Q: What does r2SCAN+rVV10 give for KTlCdSe3 (space group Cc)?
A: The shear modulus is 11 GPa and the Young's modulus E is 28 GPa.

Q: What does r2SCAN give for Li2BeGeS4 (space group I-42m)?
A: The shear modulus is 27 GPa and the Young's modulus E is 70 GPa.

Task: estimate the r2SCAN result for NaMo3Te3 (space group P6_3/m).
Answer: shear modulus 19 GPa and Young's modulus E 47 GPa

Q: What does r2SCAN give for TaV2O4F2 (space group P4_2/mnm)?
A: The shear modulus is 77 GPa and the Young's modulus E is 202 GPa.

Task: estimate the r2SCAN result for NaLi3Ag2BiSb (space group P-4m2).
Answer: shear modulus 22 GPa and Young's modulus E 57 GPa

Q: What does r2SCAN give for Hf3B4N (space group R-3m)?
A: The shear modulus is 225 GPa and the Young's modulus E is 525 GPa.

Task: estimate the r2SCAN+rVV10 result for HfNbRe2 (space group Fm-3m).
Answer: shear modulus 114 GPa and Young's modulus E 297 GPa

Task: estimate the r2SCAN result for Ca3ZnO (space group Pm-3m).
Answer: shear modulus 32 GPa and Young's modulus E 79 GPa

Task: estimate the r2SCAN result for Zn2HfTiN4 (space group Pmn2_1).
Answer: shear modulus 56 GPa and Young's modulus E 151 GPa

Task: estimate the r2SCAN result for Os4Ge3Si (space group R3).
Answer: shear modulus 76 GPa and Young's modulus E 204 GPa

Q: What does r2SCAN+U give for Cs4KNiO4 (space group Pbca)?
A: The shear modulus is 11 GPa and the Young's modulus E is 28 GPa.

Q: What does r2SCAN+U give for CuBe4O4F (space group R-3m)?
A: The shear modulus is 110 GPa and the Young's modulus E is 276 GPa.

Task: estimate the r2SCAN result for BaHo2PdO5 (space group Pnma).
Answer: shear modulus 61.8 GPa and Young's modulus E 159 GPa

Q: What does r2SCAN give for Na4TeBr2 (space group Cmmm)?
A: The shear modulus is 6 GPa and the Young's modulus E is 15 GPa.

Q: What does r2SCAN+rVV10 give for La4Be5B11O27F (space group P1)?
A: The shear modulus is 119 GPa and the Young's modulus E is 290 GPa.

Q: What does r2SCAN+U give for chromium(II,III) oxide (space group I4_1/amd)?
A: The shear modulus is 72 GPa and the Young's modulus E is 190 GPa.